DFT results

Within PET-MAD-S 1.6+D3(BJ) (machine-learned potential), Sr2Cl2BrI in R3m, #160 is found to have a volume of 34 Å³ per atom.
In2TeS in R-3m (at 1.5 GPa) was studied in DFT-PBE, where its volume equals 26 Å³ per atom.
RbKAl2F8 in Cmmm, #65 was studied in SevenNet-0 (machine-learned potential), where its volume equals 14 Å³ per atom.
Within PET-MAD-S 1.6 (machine-learned potential), GeSi3C4 in Amm2, #38 is found to have a volume of 11 Å³ per atom.